Computed values

Co(HSeO3)2·2H2O (space group P21/c)
functional: r²SCAN+U+rVV10
vibrational contribution to the free energy at 50 K: 154 meV per atom
vibrational contribution to the free energy at 100 K: 152 meV per atom
vibrational contribution to the free energy at 200 K: 144 meV per atom
vibrational contribution to the free energy at 298 K: 130 meV per atom
vibrational contribution to the free energy at 600 K: 61 meV per atom
vibrational contribution to the free energy at 1000 K: -77 meV per atom

BaTiOF4 (space group Pbcm)
functional: r2SCAN meta-GGA
vibrational contribution to the free energy at 50 K: 53 meV per atom
vibrational contribution to the free energy at 100 K: 50 meV per atom
vibrational contribution to the free energy at 200 K: 36 meV per atom
vibrational contribution to the free energy at 298 K: 14 meV per atom
vibrational contribution to the free energy at 600 K: -92 meV per atom
vibrational contribution to the free energy at 1000 K: -290 meV per atom